First-principles data

Compound & Space group & System & Functional & Remark & Result \\
\hline
a single Ta adatom at an A step (with a square microfacet) of Ru(0001) & - & - & transition-state theory on RPBE with PBEsol's prefactor & the same calculation in r2SCAN+rVV10 missed its lab check on barriers & rate constant k(25 °C) per path for hops along the step's lower edge 0.0020 s⁻¹; rate constant k(100 °C) per path for hops along the step's lower edge 2.2 s⁻¹; rate constant k(250 °C) per path for hops along the step's lower edge 6700 s⁻¹; rate constant k(400 °C) per path for hops along the step's lower edge 570000 s⁻¹ \\
gas-phase dissociative ionization e⁻ + Ir(C5Me5)(CO)2 → Ir(CO)2 + C5Me5⁺ + 2 e⁻ & - & - & r²SCAN-D4//ωB97X-D3(BJ) & not checked against measurements & 0 K thermochemical threshold energy 10.68 eV \\
SiH2 adsorbed on Si0.5Ge0.5(100)-(2×1), with one H on each dimer atom & - & coverage 0.82 per nm², reacted: its Si on 1 Ge and 1 Si, inserted into a surface bond, and in the surface 1 Ge-Si bond opened & r²SCAN+rVV10 & not checked against measurements; one random arrangement of the alloy & adsorption energy of the reacted state relative to the gas-phase molecule (negative if exothermic) -3.27 eV \\
dissociation step *Co(CH$_{2}$CHCH$_{2}$)(CO)$_{2}$ → *Co(CH$_{2}$CHCH$_{2}$)(CO) + *CO on the (0001) facet of Co & - & - & harmonic transition-state theory on r²SCAN+rVV10//rev-vdW-DF2 & the same calculation in rev-vdW-DF2 missed its lab check on barriers; its magnetic state may differ from rev-vdW-DF2's; the saddle has no imaginary mode on a rigid slab & base-10 logarithm of the forward reaction rate constant in s⁻¹ at 200 °C 13.0; base-10 logarithm of the forward reaction rate constant in s⁻¹ at 300 °C 13.1; base-10 logarithm of the forward reaction rate constant in s⁻¹ at 400 °C 13.1 \\
the gas-phase reaction Zr(OEt)4 + NH3 → Zr(NH2)(OEt)3 + EtOH & - & - & transition-state theory on ωB97M(2)//PBE0-D3(BJ) & not checked against measurements; the saddle lies below the separated products; the barrier from the reactants' complex may be much higher & log10 of the pseudo-first-order rate coefficient (s⁻¹) at 200 °C under 100 Pa of the co-reactant -2.6; log10 of the pseudo-first-order rate coefficient (s⁻¹) at 300 °C under 100 Pa of the co-reactant -1.8; log10 of the pseudo-first-order rate coefficient (s⁻¹) at 400 °C under 100 Pa of the co-reactant -1.1 \\
one added water molecule (whole or as two hydroxyls) in amorphous In-Ga-Zn oxide (In:Ga:Zn = 1:3:6) & - & at a site beside a void where it rests at charge 0 as two hydroxyls, with O bonded to Ga at 1.94 Å, Zn at 1.97 Å, Zn at 2.25 Å, and O bonded to Zn at 1.95 Å, Zn at 1.97 Å & r2SCAN & a learned potential made the glass; not checked against measurements, and a related check on crystals missed; one site in one model & E(2 OH) − E(intact molecule) -0.02 eV \\
cubic Al1 Rh1 & Pm$\bar{3}$m & - & r2SCAN & - & Bader charge of Rh (on the site beside 8 Al and 6 Rh) -2.08 e; Bader charge of Al (on the site beside 8 Rh and 6 Al) 2.08 e \\
an O vacancy in amorphous In-Zn oxide (In:Zn = 1:1) & - & 162-atom sample no. 6 & r2SCAN & a learned potential made the glass; not checked against measurements; the RPA puts such levels lower in energy; the neutral vacancy may ionise in a larger cell & E$_{CBM}$ − ε(+2/0), each charge state in its own ground-state site -0.42 eV \\
a free-standing (112) film of 3 cation layers cut from tetragonal (P42/nmc) ZrO2 & - & indexed on a 3.6 × 3.6 × 5.2 Å cell, bare, held to its symmetry & one-shot HSE06 on r²SCAN+rVV10 orbitals and geometries & not checked against measurements; keeps its phase only while its symmetry is held; the k-mesh can miss a band edge & mean IE of the two faces 6.67 eV; electron affinity averaged over both surfaces 1.71 eV; calculated E$_{g}$ (counting any surface states) 4.96 eV \\
Mg-doped GaN (P63mc, 2.08% of Ga sites substituted, 9.2×10²⁰ cm⁻³) & - & periodic array of neutral dopants, at the undoped r2SCAN lattice, no spin-orbit coupling & HSE06 on r²SCAN geometries & not checked against measurements & root-mean-square matrix element for hole scattering by dopants, multiplied by the cell volume, at wavevector transfer 0.61 Å⁻¹ and 0.17 eV from the band edge 32 eV Å³ \\
(Ca, Hf)-codoped w-AlN with Ca on 16.7% and Hf on 16.7% of cation sites & - & (0001) film at -3% biaxial strain, one quasi-random Al32Ca8Hf8N48 cell & r²SCAN+rVV10 & not checked against measurements & low-frequency dielectric constant for E ⊥ c, clamped cell 9.57; ε$_{33}$^S (static) 11.28 \\
α-cristobalite SiO2(101) with 4.9 single silanols per nm² & - & C atom (in C4H11NSi; bonded to 2 H and N) of the adsorbed product of the step O-SiMe2(NMe2)* + H → O-SiMe2(NMeCH2)* + H2 (earlier: SiMe2(NMe2)2 binds at O-H and loses NMe2 as HNMe2), coverage 0.61 per nm² & HSE06 ΔSCF on r²SCAN+rVV10 geometries & not checked against measurements; the product may have lower forms; about the mean of a spin-split line & C 1s binding energy shift relative to C bonded to 3 H and one N in gas-phase SiMe2(NMe2)2 -0.40 eV \\
an isolated pair of neutral Ar and Bi atoms & - & lowest electronic state found, classical scattering by the repulsive part of the potential, by centre-of-mass energy & scalar-relativistic Hartree-Fock & not checked against measurements & MTCS at 100 eV 5.18 Å²; MTCS at 300 eV 3.07 Å²; MTCS at 1000 eV 1.60 Å²; MTCS at 3000 eV 0.813 Å² \\
NiAs-type IrSn & P63/mmc & - & HSE06 & not checked against measurements & a-axis ρ₀λ figure of merit in the constant-mean-free-path approximation 9.96 ×10⁻¹⁶ Ω m²; product of bulk resistivity and electron mean free path for current along c, with constant mean free path 15.8 ×10⁻¹⁶ Ω m²; orientation-averaged ρ₀λ figure of merit in the constant-mean-free-path approximation 11.4 ×10⁻¹⁶ Ω m² \\
gas-phase ligand-exchange TS for TaCl$_{5}$ + Al(C$_{2}$H$_{5}$)$_{3}$ → Ta(C$_{2}$H$_{5}$)Cl$_{4}$ + Al(C$_{2}$H$_{5}$)$_{2}$Cl & - & singlet path, step 2 of 2 & ωB97X-D3(BJ) & - & Al-Cl bond distance (bond that forms during the reaction) 2.19 Å; Al–Cl Mayer BO (bond made in the reaction) 0.83 \\
wurtzite ZnO & - & carbon-for-oxygen substitution, charge 0, spin 1, about C1 symmetry, nucleus: Zn with 3 O at 1.96 to 2.00 Å and 1 C at 2.01 Å, 2.01 Å from the atom with the most spin & r²SCAN on HSE06 geometries & - & ⁶⁷Zn electric quadrupole coupling e²qQ/h 5.92 MHz; net spin within the atom's Voronoi cell 0.084 electrons \\
a single Rh adatom at an A step (with a square microfacet), with Ti in every second site of its edge, of Rh(111) & - & - & PBEsol & the same calculation in r2SCAN+rVV10 missed its lab check on barriers; the added element's arrangement is assumed & energy barrier for adatom hops across the upper terrace 0.238 eV; E$_{a}$ for hopping along the step foot 0.852 eV; downhill hopping barrier across the step, from the upper edge 0.866 eV; Ehrlich–Schwoebel barrier for hopping (step-descent saddle energy minus terrace saddle energy) 0.050 eV; E$_{a}$ for step descent by exchange (initial state at the upper step edge) 0.029 eV; excess energy of the exchange-descent transition state over the terrace-diffusion transition state -0.787 eV \\
the reaction SiH3N(C(CH3)(NCH3))(CH3)* → Me-amd* + SiH3* on Cu(111) & - & Me-amd: N,N'-dimethylacetamidinate & RPBE//rev-vdW-DF2 & not checked against measurements & reaction energy with each species adsorbed separately -0.35 eV \\
cation-codoped polar orthorhombic Hf$_{0.5}$Zr$_{0.5}$O$_{2}$ containing In (12.5% of cation sites) and Ta (12.5% of cation sites) & - & stress-free, one quasi-random Hf12Zr12In4Ta4O64 cell, single domain, axis 1 the long one and 3 along the polarization as counted from fluorite & HSE06 & not checked against measurements & stress-form piezoelectric constant (e33) -1.72 C m⁻²; stress-form piezoelectric constant (e31) -3.07 C m⁻²; stress-form piezoelectric constant (e32) -1.79 C m⁻²; stress-form piezoelectric constant (e15) -0.50 C m⁻²; stress-form piezoelectric constant (e24) 0.48 C m⁻² \\
amorphous ZrO$_{2}$ on amorphous SiO$_{2}$ & - & interface 1 & TASK & one small model of the interface; the same calculation in HSE06 missed its lab check & valence band discontinuity, E$_{v}$ of amorphous ZrO$_{2}$ minus E$_{v}$ of amorphous SiO$_{2}$ 0.78 eV; conduction band minimum of amorphous SiO$_{2}$ relative to the conduction band minimum of amorphous ZrO$_{2}$ 3.04 eV \\
Pca2_1 HfO$_{2}$:Y with 6.25% Y on the cation sublattice and 1.56% compensating plus 1.56% uncompensated V_O on the O sublattice & - & stress-free, one quasi-random Hf30Y2O62 cell, single domain, axis 1 the long one and 3 along the polarization as counted from fluorite & r2SCAN & not checked against measurements & elastic modulus C44 89 GPa; elastic modulus C55 80 GPa; elastic modulus C66 118 GPa \\
amorphous InGaZnO$_{4}$ with a low mass density of 4.75 g cm⁻³ & - & Ga atom (neighbours O at 1.82, 1.83 and 1.89 Å; H at 1.59 Å; nearest metal In at 3.19 Å; 1.59 Å from the defect) at an O vacancy holding one H (charge +1; as H on metal; the missing O was bonded to 2 In and 1 Ga; nearest metals Ga at 1.8 Å, In at 2.3 Å, In at 2.4 Å, Ga at 3.3 Å and Zn at 3.4 Å) & LAK ΔSCF on r²SCAN geometries & not checked against measurements; a learned potential made the glass; without the cell's charged background, about 0.2 eV higher per unit of positive charge & Ga 2p XPS binding energy shift vs. the mean over Ga atoms in the defect-free film 0.14 eV \\
atomic Cl adsorbed on Mo(110) precovered with 7.1 Cl per nm² & - & 1.12 nm² cell & rev-vdW-DF2 & the layer rearranges into a higher form than its reference, and a lower one may exist & minimum adsorbate–surface Cl–Mo distance 2.47 Å \\
wurtzite GaN & P63mc & Zn on Ga's site next to interstitial H, charge 0, C3v symmetry, local vibrational mode: the 2nd highest of 3, 2-fold degenerate & HSE06 at r²SCAN's lattice & may lie within the host's longitudinal optical band & harmonic vibrational wavenumber 759 cm-1 \\
a-SiOC with 9% C and no H, with a single Al interstitial & - & mean over cells' lowest sites & r²SCAN+rVV10 on r²SCAN geometries & not checked against measurements; the glass is a bond-switching model & charge-state transition level (+/3+) referenced to the VBM 1.37 eV; charge-state transition level (0/+) referenced to the VBM 2.81 eV \\
reaction Co(iPr-dad)2(g) + 1/3 Si3H8(g) → CoSi(s) + 2 CH3CH(CH3)NCCHNC(CH3)CH3(g) + 10/3 H2(g) & - & iPr-dad: 1,4-diisopropyl-1,4-diazabutadiene & ωB97M(2) with measured sublimation enthalpies and rev-vdW-DF2's formation energy of the solid & the same calculation in ωB97M-V missed its lab check & reaction enthalpy at 298 K 2.37 eV \\
amorphous In-Ga mixed oxide with a molar In-to-Ga ratio of 2:1 & - & O atom (bonded to 3 In and 1 Ga at 1.83 to 2.60 Å) (the higher in coupling of 2 such), defect-free, quenched sample 2 & HSE06 on r²SCAN geometries & such values missed their lab check; a learned potential made the glass & NQCC C_Q for ¹⁷O -3.56 MHz \\
reaction PO$_{2}$I(g) + e⁻ → I⁺(g) + PO$_{2}$⁻(g) + e⁻ & - & - & ωB97M-V//ωB97X-D3(BJ) & not checked against measurements & 0 K thermochemical threshold energy 9.00 eV \\
polar Pca2₁ phase of HfO$_{2}$ with 3.12 cat.% Sr and compensating vacancies on 1.56% of O sites & - & (111) film at -2% biaxial strain, one quasi-random Hf31SrO63 cell, single domain, axis 1 the long one and 3 along the polarization as counted from fluorite & r²SCAN+rVV10 & not checked against measurements & elastic modulus C44 98 GPa; elastic modulus C55 100 GPa; elastic modulus C66 136 GPa \\
N(CH$_{3}$)$_{3}$ transfer from adsorbed AlH$_{3}$(N(CH$_{3}$)$_{3}$) to the Al-terminated Al$_{3}$Ti(110) surface (leaving adsorbed AlH$_{3}$) & - & - & RPBE//rev-vdW-DF2 & this method puts whole depositions too far uphill & reaction energy with each species adsorbed separately -0.12 eV \\
displacement of one H$_{2}$O from [Cu(H$_{2}$O)$_{6}$]²⁺(aq) by H$_{2}$PO$_{2}$⁻(aq) to form [Cu(H$_{2}$PO$_{2}$)(H$_{2}$O)$_{5}$]⁺(aq) & - & ligand, in any protonation state: hypophosphite & LC-ωPBE-D3(BJ)/SMD//B3LYP-D4 with no outer waters & the same calculation in ωB97M-V/SMD missed its lab check; the method's mean absolute error on like measurements is 8.8 log units & common logarithm of the equilibrium binding constant at 25 °C 8.9 \\
the gas-phase dissociative electron attachment e⁻ + InEt2Cl → InEtCl⁻ + C2H5 & - & - & CCSD(T)//ωB97X-D3(BJ) & not checked against measurements & 0 K thermochemical threshold energy 0.34 eV \\